First-principles data

| Crystal | Symmetry | Case | Functional | Result |
|---|---|---|---|---|
| Cu$_2$Sn$_3$SiN$_4$ | P2$_1$ | - | r2SCAN+rVV10 | volume 18.3 Å³/atom |
| Sn$_2$MoO$_4$ | P4$_2$/m | - | HSE06+D3 | volume 14.8 Å³/atom |
| Hf$_3$Fe$_6$H$_8$ | I4$_1$/a | - | PBEsol | largest atomic moment 1.59 μB; magnetisation 0.00 T; size of the spin polarisation at Fermi level 0.00 %; lead of parallel spins over the best other order -11 meV per magnetic atom |
| Cu5TeS4 | R3m | - | r2SCAN+rVV10 | density 5.30 g/cm³; energy above competing phases 21 meV/atom; cohesive energy 3.78 eV/atom; states at Fermi level 0.51 per eV per atom |
| Na2NiTi6N9 | C2/m | - | r2SCAN | density 4.49 g/cm³; energy above competing phases 35 meV/atom; cohesive energy 5.74 eV/atom |
| Ni$_2$ZnAs$_2$ | P$\bar{6}$m2 | - | r2SCAN+rVV10 | net magnetic moment 0.00 μB/atom |
| AcCoNi$_4$ | P$\bar{6}$m2 | (10$\bar{1}$0) surface plane | PBEsol | surface energy 1.72 J/m2 |
| CdIn$_2$P$_2$Te | Imm2 | light: sun, lifetime: 1, gap: HSE06, bands: semilocal | AMSET (on r2SCAN's bands) | mobility of electrons in the cell 1560.7 cm²/(V s); mobility of holes in the cell 143.4 cm²/(V s) |
| HfTi8PbSi2C6 | P3m1 | - | r2SCAN | density 6.44 g/cm³; energy above competing phases 57 meV/atom; cohesive energy 6.50 eV/atom; states at Fermi level 0.36 per eV per atom |
| Au7Sn2 | C2/c | no spin | r2SCAN | density 15.64 g/cm³; cohesive energy 3.39 eV/atom; states at Fermi level 0.267 per eV per atom |
| NiSe4 | R-3 | - | r2SCAN+rVV10 | volume 20.8 Å³/atom |
| LaAuS | P6$_3$/mmc | - | r2SCAN+rVV10 | volume 22.7 Å³/atom |
| InAlSnO$_4$ | P4/nmm | - | r2SCAN+rVV10 | net magnetic moment 0.00 μB/atom |
| InGe | P$\bar{3}$m1 | - | r2SCAN | density 5.75 g/cm³; cohesive energy 3.07 eV/atom; states at Fermi level 0.16 per eV per atom |
| Sc$_2$NbO$_5$ | Pbcn | - | r2SCAN | net magnetic moment 0.00 μB/atom |
| CuAuCrO$_5$ | P2$_1$/m | - | r2SCAN+U | density 5.70 g/cm³; energy above competing phases 46 meV/atom |